Computed values

compound & space group & case & theory & remark & average electron effective mass [m_e] \\
\hline
WMoS2Se2 & Pm & - & PBE+D3(BJ) & doubtful & 0.56 \\
rhombohedral Cd$_{2}$TiSnO$_{6}$ & #146 & biaxially strained by +1% in the (0001) plane & DFT (PBEsol) & - & 0.32 \\
orthorhombic YSc$_{2}$InN$_{4}$ & #67 & - & DFT (PBE) & - & 0.28 \\
monoclinic ordered Hf$_{0.5}$Zr$_{0.5}$O$_{2}$ & #7 & biaxially strained by -1% in the (001) plane & DFT (PBEsol) & doubtful & 1.98 \\
PbSiO3 & Pm-3m & -0.8% biaxial strain in the (111) plane & DFT (PBE) & - & 0.29 \\
rhombohedral SnSi$_{6}$C$_{7}$ & #160 & biaxially strained by +2% in the (0001) plane & DFT (PBEsol) & - & 0.39 \\
rhombohedral Cs$_{2}$LiInCl$_{6}$ & #166 & biaxially strained by +1.6% in the (0001) plane, cell otherwise fixed & DFT (PBEsol) & - & 0.71 \\
Rb2CaSnBr6 & P4/mmm & on the lattice of Rb2PbSnBr6 & DFT (PBE) & - & 0.23 \\
tin(II) selenide & - & two-dimensional structure, +2% in-plane biaxial strain & DFT (PBEsol) & - & 0.18 \\
LaGaO3 & Imma & +1.5% uniaxial strain along [001] & PBE+D3 & - & 0.39 \\
orthorhombic ordered Mg$_{0.25}$Zn$_{0.75}$O & #38 & biaxially strained by -3.6% in the (010) plane, cell otherwise fixed & SCAN & - & 0.27 \\
trigonal Mg$_{3}$SeTe$_{2}$ & #156 & - & DFT-LDA & - & 0.18 \\